DFT results

Gd2Sn2O7(110) covered by SrSiO3(100), lattice match 2 by r²SCAN+rVV10 → work of separation 1.03 J/m², shortest distance across 1.98 Å, interface dipole -0.437 eV
cubic C(111) covered by cubic GeTe(111), lattice match 3 by r²SCAN+rVV10 → shortest distance across 2.10 Å
MoO3(100) covered by YPd3(110) by r²SCAN+rVV10 → shortest distance across 2.14 Å, interface dipole -3.37 eV
MoSSe monolayer (S side down)/Co(10-10) interface by r²SCAN+rVV10 with HSE06 band edges (remark: this method failed a lab check: a barrier's change between two contacts, against spectra) → electron barrier 0.564 eV, hole barrier 1.38 eV